First-principles data

AuCsO [Cmcm] by r²SCAN (remark: doubtful) -> hole effective mass (harmonic mean over directions) 1.925 mₑ
AgAlSSe [I2₁2₁2₁], superlattice, 1/1 stacking by PBEsol+D3 (remark: doubtful) -> hole effective mass (harmonic mean over directions) 0.523 mₑ
Al₃AsSb₂ [P3m1] by revPBE+D3(BJ) -> hole effective mass (harmonic mean over directions) 0.175 mₑ
Al₃As₂Ga₃P₄ [Cm], superlattice, 2/2 stacking by GGA-PBEsol -> hole effective mass (harmonic mean over directions) 0.255 mₑ
AlInN₆Y₄ [Pmmm], superlattice, 1/1 stacking by LDA -> hole effective mass (harmonic mean over directions) 0.414 mₑ
Ba₆Bi₂NP [P-3m1], superlattice, 1/1 stacking by PBE+D4 -> hole effective mass (harmonic mean over directions) 0.097 mₑ
wurtzite aluminium phosphide [P6₃mc] by GGA-PBE -> hole effective mass (harmonic mean over directions) 0.439 mₑ
Zn2SeS [P3m1], 2 + 2 superlattice by LDA -> hole effective mass (harmonic mean over directions) 0.309 mₑ